{"formula": "Cd substituting for Ti at the (11-21)[1-100] symmetric tilt grain boundary in hcp Ti", "case": "one cadmium atom for every 0.25 nm² of grain boundary, elongated normal to it at 0 K with transverse dimensions constrained, 36-site bicrystal of least width 5.1 Å, boundaries separated by 13 Å, strain based on the clean bicrystal's length, positive values tensile", "xc": "GGA-PBEsol", "remark": "a lower structure of the boundary may exist; the cell's two boundaries interact; the boundary hardly binds this guest, so it's unlikely to reach this coverage", "normal stress (at 0% strain) [GPa]": -0.5, "normal stress (at 3% strain) [GPa]": 4.3, "normal stress (at 6% strain) [GPa]": 7.9, "normal stress (at 9% strain) [GPa]": 10.7, "normal stress (at 12% strain) [GPa]": 12.6, "normal stress (at 15% strain) [GPa]": 14.2}
{"formula": "a perfect crystal of fcc Cu", "case": "pulled normal to (551) at 0 K with the lateral lattice held and no shear, in its smallest cell, which allows no slip, tension positive", "xc": "GGA-PBEsol", "normal stress (at 33.75% strain) [GPa]": 23.0, "normal stress (at 34.5% strain) [GPa]": 22.9, "normal stress (at 36% strain) [GPa]": 22.9, "normal stress (at 39% strain) [GPa]": 22.8, "normal stress (at 42% strain) [GPa]": 22.5}